Calculations on Ga_Ti substitutional defect in amorphous Ti42Si8N50 (averaged over sites) with r2SCAN (remark: not checked against measurements; a learned potential made the glass; sites were chosen for an easy hop of the host's atom) yield a barrier to hop into a neighbouring Ti vacancy of 0.62 eV.

Calculations on W_Ti substitutional defect in amorphous TiB2 (averaged over sites) with PBEsol on r²SCAN geometries (remark: not checked against measurements; a learned potential made the glass; sites were chosen for an easy hop of the host's atom) yield a barrier to hop into a neighbouring Ti vacancy of 2.63 eV.

With RPBE on r²SCAN geometries, we obtain for Bi_Ti substitutional defect in amorphous Ti38B25N37 (averaged over sites) (remark: not checked against measurements; a learned potential made the glass; other atoms move most in some hops; some hops end in hardly any well; sites were chosen for an easy hop of the host's atom) a barrier to hop into a neighbouring Ti vacancy of 0.44 eV.

With PBEsol on r²SCAN geometries, we obtain for Sb_Ti substitutional defect in amorphous Ti47N33O20 (averaged over sites) (remark: not checked against measurements; a learned potential made the glass; some hops don't start from their lowest state; sites were chosen for an easy hop of the host's atom) a barrier to hop into a neighbouring Ti vacancy of 0.25 eV.

Calculations on Bi on Ti's site in amorphous TiN (mean over sites) with RPBE on r²SCAN geometries (remark: not checked against measurements; a learned potential made the glass; only 2 sites gave a value; sites were chosen for an easy hop of the host's atom) yield a barrier to hop into a neighbouring Ti vacancy of 0.31 eV.

With r2SCAN, we obtain for Pt_Ti substitutional defect in amorphous TiB2 (averaged over sites) (remark: not checked against measurements; a learned potential made the glass; sites were chosen for an easy hop of the host's atom) a barrier to hop into a neighbouring Ti vacancy of 0.98 eV.